hydroxyl-covered β-Ga2O3(010) slab with 5.8 terminal and 5.8 bridging OH per nm² of surface, surface Ga atom (bonded to 4 O, and to O of the adsorbate; 1.9 Å below the adsorbate-free surface's top heavy atom) beside the adsorbed product of the step OH* + MeOH → OMe* + H2O, surface coverage 0.73 nm⁻² by r2SCAN ΔSCF on r2SCAN+rVV10 geometries (remark: its lab check passed, but had no case like this; its calibration, in a metal, may not carry over; the product may have lower forms) → binding energy Eb of the gallium 2p3/2 level with respect to the vacuum level of the surface without adsorbates (calibrated to one measured line) 1122.55 eV